{"formula": "orthorhombic ordered Si₀.₅Ge₀.₂₅Sn₀.₂₅", "sg": "Ama2, orthorhombic", "case": "(1 0 0) slab, film thickness: 6.0 Å, termination: H", "xc": "DFT-r2SCAN", "CBM depth below vacuum [eV]": 3.4}
{"formula": "orthorhombic ordered Hg₀.₄Zn₀.₆S", "sg": "Imm2, orthorhombic", "case": "(0 1 0) slab, 9.9 Å thick layer", "xc": "DFT-r2SCAN", "CBM depth below vacuum [eV]": 4.2}
{"formula": "monoclinic Bi₂Sb₂S₃Te₃", "sg": "P2/m, monoclinic", "case": "two-dimensional structure, 3L", "xc": "DFT (LDA)", "CBM depth below vacuum [eV]": 5.0}
{"formula": "orthorhombic Pb₂O₃", "sg": "Pnma, orthorhombic", "case": "(0 0 1) slab, 11.7 Å thick layer", "xc": "HISS", "remark": "doubtful: the cells may differ in a second way, such as a distortion that only some of them made, so their differences needn't come from the stated change", "CBM depth below vacuum [eV]": 3.5}
{"formula": "SiTe", "sg": "C2", "case": "sheet, 3 layers", "xc": "HSE06+D3", "CBM depth below vacuum [eV]": 3.5}
{"formula": "monoclinic In₂AlAs₂Sb", "sg": "Cm, monoclinic", "case": "(0 1 0) slab, 10.8 Å thick layer", "xc": "DFT-PBEsol", "CBM depth below vacuum [eV]": 4.1}
{"formula": "tetragonal In₄GaP₄As", "sg": "I-4m2, tetragonal", "case": "(1 0 0) slab, 8.2 Å thick layer", "xc": "DFT-HSE06", "CBM depth below vacuum [eV]": 3.7}
{"formula": "trigonal KCaSbI₆", "sg": "P312, trigonal", "case": "(11-20) slab, 3.9 Å thick layer", "xc": "DFT-HSE06", "CBM depth below vacuum [eV]": 4.0}
{"formula": "monoclinic Sr₂CdTeO₆", "sg": "C2/m, monoclinic", "case": "(0 1 0) slab, 8.6 Å thick layer", "xc": "DFT-PBEsol", "CBM depth below vacuum [eV]": 4.8}
{"formula": "monoclinic ordered SnSe₁.₅Te₀.₅", "sg": "Pm, monoclinic", "case": "two-dimensional structure, 2L", "xc": "mBEEF", "remark": "doubtful", "CBM depth below vacuum [eV]": 5.8}
{"formula": "hexagonal FrYO₂", "sg": "P6₃/mmc, hexagonal", "case": "(11-20) slab, 8.9 Å thick layer", "xc": "BEEF-vdW", "CBM depth below vacuum [eV]": 1.8}
{"formula": "trigonal K₂CuIrH₆", "sg": "P-3m1, trigonal", "case": "(11-20) slab, 11.3 Å thick layer", "xc": "DFT-HSE06", "CBM depth below vacuum [eV]": 1.6}
{"formula": "ceria (CeO₂)", "sg": "Fm-3m, cubic", "case": "(3 1 1) slab, 9.8 Å thick layer", "xc": "HISS", "CBM depth below vacuum [eV]": 2.4, "experimental value": "CeO2 (Fm-3m): electron affinity 4 eV (from conduction band minimum versus vacuum)"}
{"formula": "trigonal KRuTeO₆", "sg": "P312, trigonal", "case": "(11-20) slab, 5.2 Å thick layer", "xc": "DFT-PBEsol", "remark": "not the ground state", "CBM depth below vacuum [eV]": 4.6}
{"formula": "trigonal SrAg₂S₂", "sg": "P-3m1, trigonal", "case": "(0001) slab, 20.7 Å thick layer", "xc": "DFT-HSE06", "CBM depth below vacuum [eV]": 3.4}
{"formula": "rhombohedral NiSnO₃", "sg": "R-3, rhombohedral", "case": "(10-11) slab, 8.6 Å thick layer", "xc": "WC", "CBM depth below vacuum [eV]": 5.7}